Simulation summary

TaCl5(ads) on a-InGaZnO4, OH site density 6.9 /nm², coverage 0.86 per nm², reacted: split into TaCl4 (on In and O) and Cl (on Ga), 1 Ta-Cl bond opened | r2SCAN+rVV10 (remark: not checked against measurements; one small patch, and a learned potential made the glass; the surface is metastable, as it has a lower form; other products may be lower) | energy change on reactive adsorption of the gas-phase molecule (negative if exothermic) -3.42 eV
GaN in the NaCl (B1) structure with 6.25% germanium on the metal sites and compensating metal vacancies on 2.08% of them, no applied stress, one SQS realization with cell contents Ga44Ge3N48 | r2SCAN+rVV10 | volume per cation 18.61 Å3